DFT results

Formula	System	Method	Remark	Removal energy (at the easiest site found, with any ligands taken from the surface) [eV]
reorganized amorphous Al2O3 surface with fluorine after HF adsorption to a coverage of 5.4 nm⁻²	removal of one surface atom as H2O(g), surface area of 1.11 nm² per cell	HSE06//r2SCAN+rVV10	not checked against measurements; a rebuilt layer, which a real surface needn't reach; an upper bound; one patch of a glass that a learned potential made	0.90
0.25 ML O(hcp)-(2×2)/Ru(0001) + 11.9 Cl(ads) per nm²	removal of one surface atom as RuOCl4(g), surface area of 1.01 nm² per cell	rev-vdW-DF2//r2SCAN+rVV10	not checked against measurements; a rebuilt layer, which a real surface needn't reach; an upper bound; r2SCAN+rVV10's magnetism here may be an artefact	2.83